transition-state theory on ωB97M-V//r2SCAN+rVV10 run on (001)-(2×1) surface of Si0.5Ge0.5 strained to silicon (−2.0%), hydrogen-terminated away from the reaction site, reaction SiHCl3(g) → SiHCl2* + Cl* (dissociative adsorption) at the two atoms of one dimer (bare Si and bare Si), 2.36 nm² simulation cell (remark: r2SCAN+rVV10 missed its lab check on barriers; one random arrangement of the alloy) finished: lg(k/s⁻¹), adsorbed state → TS, at 800 °C = 10.5, lg(k/s⁻¹), adsorbed state → TS, at 1000 °C = 10.7
DD-r2SCAN run on beta-silicon nitride, V_N–Si_N pair, charge-state-specific ground-state geometry (remark: the supercell may bias an open shell's anisotropy; not checked against measurements) finished: min eig(Pij), elastic dipole tensor, q = +1, EF − E_VBM = 0 (positive for expansion) = 5.0 eV, P2 (principal elastic dipole components ordered P1 ≤ P2 ≤ P3, positive = expansive), q = +1, EF = E_VBM = 18.9 eV, most positive principal value of the elastic dipole tensor for charge state +1, Fermi level pinned at the VBM (positive for an expansive defect) = 26.6 eV